Simulation summary

Crystal	Space group	System	Method	Remark	Stretching force constant between V and C (the nearest C among the neighbors of V and of its starting site) [eV/Å²]	Stretching force constant between V and C (the 2nd to 3rd nearest C among the neighbors of V and of its starting site) [eV/Å²]	Stretching force constant between V and Si (the 3 nearest Si among the neighbors of V and of its starting site) [eV/Å²]	Stretching force constant between V and Si (the 4th to 5th nearest Si among the neighbors of V and of its starting site) [eV/Å²]	Stretching force constant between V and Si (the 6th nearest Si among the neighbors of V and of its starting site) [eV/Å²]
3C-silicon carbide	#216	vanadium atom occupying a C lattice site, defect charge +1, spin moment 2 μ_B, off-center V in a vacancy-interstitial-like configuration	PBEsol	sensitive to a small gap between the defect's levels	8.1	7.2	12.7	5.5	-2.3